Simulation summary

A-La2O3, Vac_O center, on the O site with 6 La neighbours at a mean 2.73 Å, net spin 0 μB at charge 0 and 1 μB at charge -1
functional: HISS
remark: one charge is never the lowest (negative U); the host also self-traps holes; such values missed their lab check
PL band width W(0 K) for hole capture by the -1 state: 0.48 eV

beta-Si3N4 (P63/m), Si on N's site, on the N site with 3 Si neighbours at a mean 1.73 Å, net spin 1 μB at charge +2 and 0 μB at charge +1
functional: HSE06
remark: such values missed their lab check
spectral width of the emission at T = 0 K (e⁻ capture, initial q = +2): 0.64 eV

quartz (SiO2) (#154), Ir_i center, net spin 1 μB at charge +2 and 2 μB at charge +1, in a metastable form at charge +1
functional: HISS
remark: a lower electronic state was found; such values missed their lab check
spectral width of the emission at T = 0 K (e⁻ capture, initial q = +2): 0.65 eV
PL band width W(0 K) for hole capture by the +1 state: 0.53 eV

zinc-blende SiGe (F-43m), interstitial Fe, an ordered alloy, net spin 3 μB at charge +1 and 2 μB at charge 0
functional: r²SCAN
remark: such values missed their lab check
spectral width of the emission at T = 0 K (e⁻ capture, initial q = +1): 0.10 eV

baddeleyite (ZrO2), Ru_Zr center, net spin 0 μB at charge -2 and 1 μB at charge -3
functional: DD-r²SCAN
remark: a lower electronic state was found; one charge is never the lowest (negative U); one vibration describes it poorly; the host also self-traps holes; such values missed their lab check
PL band width W(0 K) for hole capture by the -3 state: 0.45 eV

Ge-I, Mn_i center, net spin 5 μB at charge +2 and 4 μB at charge +1
functional: HSE06
remark: such values missed their lab check
spectral width of the emission at T = 0 K (e⁻ capture, initial q = +2): 0.08 eV
PL band width W(0 K) for hole capture by the +1 state: 0.08 eV

monoclinic HfO2 (P21/c), Ru on Hf's site, net spin 2 μB at charge 0 and 1 μB at charge -1
functional: r²SCAN
remark: the host also self-traps holes; such values missed their lab check
PL band width W(0 K) for hole capture by the -1 state: 0.49 eV

4H-SiC (P63mc), vacancy of Si next to a vacancy of Si, on the quasi-cubic site of Si and the quasi-cubic site of Si, net spin 2 μB at charge 0 and 3 μB at charge -1
functional: HISS
remark: the same atoms are lower as another defect; the spin is unsure; may be a broken-symmetry spin state; such values missed their lab check
spectral width of the emission at T = 0 K (e⁻ capture, initial q = 0): 0.38 eV
PL band width W(0 K) for hole capture by the -1 state: 0.41 eV

diamond cubic Si, Ag_Si–H_i, net spin 1 μB at charge +1 and 2 μB at charge 0
functional: HSE06
remark: the spin is unsure; such values missed their lab check
spectral width of the emission at T = 0 K (e⁻ capture, initial q = +1): 0.09 eV

HfSiO4 (I41/amd), vacancy of Si, net spin 3 μB at charge +1 and 2 μB at charge 0
functional: HISS
remark: the same atoms are lower as another defect; the spin is unsure; such values missed their lab check
spectral width of the emission at T = 0 K (e⁻ capture, initial q = +1): 0.55 eV

wurtzite GaN, W_Ga center, net spin 1 μB at charge +2 and 2 μB at charge +1
functional: r²SCAN
remark: such values missed their lab check
PL band width W(0 K) for hole capture by the +1 state: 0.44 eV

cubic GaAs, Vac_As center, net spin 0 μB at charge +1 and 1 μB at charge 0
functional: r²SCAN
remark: one charge is never the lowest (negative U); such values missed their lab check
PL band width W(0 K) for hole capture by the 0 state: 0.12 eV

wurtzite AlN (#186), Y_Al–Vac_Al, net spin 3 μB at charge 0 and 2 μB at charge -1
functional: HSE06
remark: the spin is unsure; such values missed their lab check
spectral width of the emission at T = 0 K (e⁻ capture, initial q = 0): 0.42 eV
PL band width W(0 K) for hole capture by the -1 state: 0.44 eV

InGaZnO4 (P2/m), interstitial O, with its cations ordered, net spin 1 μB at charge +1 and 0 μB at charge 0
functional: HISS
remark: such values missed their lab check
spectral width of the emission at T = 0 K (e⁻ capture, initial q = +1): 0.60 eV

β-Ga2O3 (C2/m), Cr on Ga's site, on the Ga site with 4 O neighbours at a mean 1.84 Å, net spin 0 μB at charge +3 and 1 μB at charge +2
functional: DD-r²SCAN
remark: such values missed their lab check
spectral width of the emission at T = 0 K (e⁻ capture, initial q = +3): 0.59 eV

sinoite (Si2N2O), Vac_Si center, net spin 1 μB at charge -3 and 0 μB at charge -4
functional: HSE06
remark: an unsure charge correction; such values missed their lab check
spectral width of the emission at T = 0 K (e⁻ capture, initial q = -3): 0.61 eV
PL band width W(0 K) for hole capture by the -4 state: 0.55 eV

zinc blende GaP, Au_Ga center, net spin 2 μB at charge 0 and 1 μB at charge -1
functional: HISS
remark: the spin is unsure; such values missed their lab check
spectral width of the emission at T = 0 K (e⁻ capture, initial q = 0): 0.13 eV
PL band width W(0 K) for hole capture by the -1 state: 0.14 eV

HfZrO4 (Pc), W on Hf's site, net spin 2 μB at charge 0 and 3 μB at charge -1
functional: DD-r²SCAN
remark: the host also self-traps holes; such values missed their lab check
PL band width W(0 K) for hole capture by the -1 state: 0.48 eV

cubic InP (#216), Ir_In center, net spin 0 μB at charge +2 and 1 μB at charge +1
functional: HSE06
remark: such values missed their lab check
spectral width of the emission at T = 0 K (e⁻ capture, initial q = +2): 0.14 eV